Formula, experiment, Functional, Computed band gap [eV]
yavapaiite-type BaTi(PO4)2, BaTi(PO4)2 (phase not stated): band gap 3.8 eV (298 K), HSE, 4.45